Q: What does DFT (LDA) give for a neutral Mg monovacancy (V$_{\mathrm{Mg}}$) (next to 9 Mg and 3 Y) in rhombohedral YMg$_5$ in R32, no. 155 (Mg-rich environment, 24 atoms per supercell) (remark: doubtful: it includes the strain energy of another functional's geometry)?
A: The E$_f$ is 1.34 eV.

Task: estimate the r2SCAN+D3(BJ) result for tetragonal InCaN in P4/nmm, no. 129.
Answer: electronic density of states near the Fermi level (within about 0.4 eV) 0.140 states/eV per atom

Task: estimate the TM result for a (1 0 1)-oriented surface of tetragonal Au$_3$TiMg$_2$ in P4/mmm, no. 123 (film 12.1 angstroms in thickness) (remark: doubtful: it includes the strain energy of another functional's geometry).
Answer: specific surface energy 1.58 J/m^2

Task: estimate the HSEsol result for a (1 0 0)-oriented surface of orthorhombic CaHfS$_3$ (calcium hafnium sulfide) in Pnma, no. 62 (film 7.0 angstroms in thickness).
Answer: calculated band gap 2.89 eV

Task: estimate the DFT (r2SCAN) result for tetragonal Zn$_4$CdSSe$_4$ in I-4m2, no. 119.
Answer: hole effective mass (harmonic mean over directions) 0.313 m0

Q: What does HSEsol give for a (11-20)-oriented surface of trigonal Sr$_3$Bi$_2$ (tristrontium dibismuthide) in P-3m1, no. 164 (film 5.6 angstroms in thickness)?
A: The calculated direct gap E$_g$,dir is 0.827 eV.

Task: estimate the DFT-PBEsol result for Al substituting for Ga in ScIn2GaN4 in C2/m (1 in 6).
Answer: calculated widest gap in the density of states around E$_F$ 0.997 eV and calculated gap between the highest occupied and lowest unoccupied levels 0.997 eV

Q: What does HSE12s give for a (0 1 0)-oriented surface of monoclinic SbAlTe$_3$ in P2$_1$/m, no. 11 (film 4.0 angstroms in thickness) (remark: doubtful: it includes the strain energy of another functional's geometry)?
A: The specific surface energy is 0.09 J/m^2.